{"compound": "chlorine incorporated in place of oxygen in an amorphous Ga-Zn-O network (Ga-to-Zn ratio of 1 to 5)", "system": "on the site of a host O formerly bound to Zn (1.90 Å), Zn (1.95 Å), Zn (1.99 Å) and Zn (2.06 Å)", "method": "HISS", "remark": "a learned potential made the glass; not checked against measurements; one site in one model", "Fermi level, counted upwards from the conduction band minimum, at which the ion takes two electrons and parts into a neutral O vacancy and a distant ion (charge +1) [eV]": 0.04}
{"compound": "F on O's site in amorphous InGaZnO4 (cooled at 3 K/ps)", "system": "at an O site originally bonded to Ga at 1.89 Å, Ga at 1.89 Å, Ga at 1.92 Å", "method": "HISS", "remark": "a learned potential made the glass; not checked against measurements; one site in one model; includes a lasting rearrangement of the glass", "Fermi level, counted upwards from the conduction band minimum, at which the ion takes two electrons and parts into a neutral O vacancy and a distant ion (charge +1) [eV]": 0.57}
{"compound": "chlorine incorporated in place of oxygen in an amorphous In-Zn-O network (In-to-Zn ratio of 5 to 1)", "system": "on a threefold-coordinated O site with In neighbors at 2.04, 2.07 and 2.11 Å in the pristine host", "method": "DD-PBE0", "remark": "a learned potential made the glass; not checked against measurements; one site in one model; it settled at another place or with other bonds", "Fermi level, counted upwards from the conduction band minimum, at which the ion takes two electrons and parts into a neutral O vacancy and a distant ion (charge +1) [eV]": 0.78}
{"compound": "substitutional fluorine impurity (F_O) in amorphous In-Ga-Zn-O of composition In:Ga:Zn = 1:1:2", "system": "host O site with Ga/Zn/Zn/In neighbours originally at 1.92/1.94/2.03/2.20 Å", "method": "DD-PBE0", "remark": "a learned potential made the glass; not checked against measurements; one site in one model", "Fermi level, counted upwards from the conduction band minimum, at which the ion takes two electrons and parts into a neutral O vacancy and a distant ion (charge +1) [eV]": 0.08}
{"compound": "Cl on O's site in amorphous In-Ga-Zn oxide (In:Ga:Zn = 10:1:1)", "system": "at an O site originally bonded to In at 2.01 Å, In at 2.12 Å, In at 2.14 Å", "method": "r2SCAN meta-GGA", "remark": "a learned potential made the glass; not checked against measurements; one site in one model; includes a lasting rearrangement of the glass", "Fermi level, counted upwards from the conduction band minimum, at which the ion takes two electrons and parts into a neutral O vacancy and a distant ion (charge +1) [eV]": 0.69}
{"compound": "substitutional fluorine impurity (F_O) in amorphous In-Ga-Zn-O of composition In:Ga:Zn = 2:3:1", "system": "O site, d(Ga–O) = 1.84, 1.87 Å and d(In–O) = 2.07 Å in the defect-free cell", "method": "HSE06 (relaxed in HSE06)", "remark": "a learned potential made the glass; not checked against measurements; one site in one model; the glass itself moved as HSE06 relaxed it", "Fermi level, counted upwards from the conduction band minimum, at which the ion takes two electrons and parts into a neutral O vacancy and a distant ion (charge +1) [eV]": 0.06}
{"compound": "F on O's site in amorphous In-Ga-Zn oxide (In:Ga:Zn = 1:3:2)", "system": "at an O site originally bonded to Ga at 1.86 Å, Ga at 1.89 Å, In at 2.19 Å", "method": "HSE06 (relaxed in HSE06)", "remark": "a learned potential made the glass; not checked against measurements; one site in one model", "Fermi level, counted upwards from the conduction band minimum, at which the ion takes two electrons and parts into a neutral O vacancy and a distant ion (charge +1) [eV]": 0.39}
{"compound": "fluorine incorporated in place of oxygen in an amorphous In-Zn-O network (In-to-Zn ratio of 1 to 1)", "system": "O site originally coordinated by three Zn at 1.97, 1.98 and 2.02 Å and one In at 2.21 Å", "method": "DD-PBE0", "remark": "a learned potential made the glass; not checked against measurements; one site in one model", "Fermi level, counted upwards from the conduction band minimum, at which the ion takes two electrons and parts into a neutral O vacancy and a distant ion (charge +1) [eV]": 0.96}
{"compound": "F on O's site in amorphous Ga-Zn oxide (Ga:Zn = 1:1)", "system": "at an O site originally bonded to Ga at 1.85 Å, Ga at 1.86 Å, Ga at 1.87 Å", "method": "HSE06 hybrid DFT", "remark": "a learned potential made the glass; not checked against measurements; one site in one model", "Fermi level, counted upwards from the conduction band minimum, at which the ion takes two electrons and parts into a neutral O vacancy and a distant ion (charge +1) [eV]": -0.31}
{"compound": "substitutional chlorine impurity (Cl_O) in amorphous In-Ga-Zn-O of composition In:Ga:Zn = 2:1:2", "system": "oxygen position formerly bound to gallium (1.80 Å), zinc (1.96 Å) and indium (2.10 Å)", "method": "HISS", "remark": "a learned potential made the glass; not checked against measurements; one site in one model", "Fermi level, counted upwards from the conduction band minimum, at which the ion takes two electrons and parts into a neutral O vacancy and a distant ion (charge +1) [eV]": 0.14}
{"compound": "fluorine incorporated in place of oxygen in an amorphous In-Zn-O network (In-to-Zn ratio of 1 to 3)", "system": "O site originally coordinated by three Zn at 1.98, 2.03 and 2.04 Å and one In at 2.06 Å", "method": "HSE06 hybrid DFT", "remark": "a learned potential made the glass; not checked against measurements; one site in one model", "Fermi level, counted upwards from the conduction band minimum, at which the ion takes two electrons and parts into a neutral O vacancy and a distant ion (charge +1) [eV]": 0.88}
{"compound": "chlorine incorporated in place of oxygen in an amorphous In-Zn-O network (In-to-Zn ratio of 2 to 1)", "system": "on the site of a host O formerly bound to In (2.10 Å), In (2.18 Å), In (2.26 Å) and In (2.26 Å)", "method": "DD-PBE0", "remark": "a learned potential made the glass; not checked against measurements; one site in one model", "Fermi level, counted upwards from the conduction band minimum, at which the ion takes two electrons and parts into a neutral O vacancy and a distant ion (charge +1) [eV]": 0.45}
{"compound": "F on O's site in amorphous In-Ga-Zn oxide (In:Ga:Zn = 1:3:6)", "system": "at an O site originally bonded to Ga at 1.87 Å, Ga at 1.95 Å, Zn at 1.99 Å, Zn at 2.33 Å", "method": "DD-PBE0", "remark": "a learned potential made the glass; not checked against measurements; one site in one model", "Fermi level, counted upwards from the conduction band minimum, at which the ion takes two electrons and parts into a neutral O vacancy and a distant ion (charge +1) [eV]": -0.04}
{"compound": "substitutional fluorine impurity (F_O) in amorphous In-Ga-Zn-O of composition In:Ga:Zn = 3:2:1", "system": "first shell of the O site before the defect is introduced: Zn at 2.01 Å, In at 2.04 and 2.10 Å", "method": "HISS", "remark": "a learned potential made the glass; not checked against measurements; one site in one model", "Fermi level, counted upwards from the conduction band minimum, at which the ion takes two electrons and parts into a neutral O vacancy and a distant ion (charge +1) [eV]": 0.34}
{"compound": "F on O's site in amorphous In-Ga-Zn oxide (In:Ga:Zn = 5:1:3)", "system": "at an O site originally bonded to Ga at 1.85 Å, Zn at 1.94 Å, Zn at 1.95 Å", "method": "DD-PBE0", "remark": "a learned potential made the glass; not checked against measurements; one site in one model; a lower form exists", "Fermi level, counted upwards from the conduction band minimum, at which the ion takes two electrons and parts into a neutral O vacancy and a distant ion (charge +1) [eV]": 0.77}
{"compound": "chlorine incorporated in place of oxygen in an amorphous In-Ga-O network (In-to-Ga ratio of 1 to 5)", "system": "O site, d(Ga–O) = 1.85, 1.86 Å and d(In–O) = 2.18 Å in the defect-free cell", "method": "r2SCAN meta-GGA", "remark": "a learned potential made the glass; not checked against measurements; one site in one model", "Fermi level, counted upwards from the conduction band minimum, at which the ion takes two electrons and parts into a neutral O vacancy and a distant ion (charge +1) [eV]": 0.46}